| formula | symmetry | system | functional | volume [Å³/atom] |
|---|---|---|---|---|
| cubic InPtTi6 | Pm-3, No. 200 | at 1.5 GPa | PET-OMat-S (machine-learned potential) | 16.8 |